First-principles data

transition-state theory on ωB97M-V//r²SCAN+rVV10 run on a-SiO2 with an OH site density of 4.1 sites/nm², reaction O-H* + Hf(NMe2)4 → O-Hf(NMe2)3* + HNMe2 (Hf(NMe2)4 = tetrakis(dimethylamido)hafnium) at a full inhibitor layer of trimethoxy(phenyl)silane (bound by SiPh(OMe)3 + H* → SiC8H11O2* + CH4O; 2.1 per nm²), less one molecule per cell,, at a gas pressure of 10 Pa, in a 1.45 nm² simulation cell (remark: not checked against measurements; a higher saddle may lie on the way; an unconfirmed saddle; one patch of a glass that a learned potential made; the reference layer relaxed to a lower form; the slab has a lower form; with estimated vibrations) finished: log10 of the net rate per site in s⁻¹, ignoring competing reactions (150 °C) = 4.1, log10 of the net rate per site in s⁻¹, ignoring competing reactions (250 °C) = 3.9, log10 of the net rate per site in s⁻¹, ignoring competing reactions (350 °C) = 2.9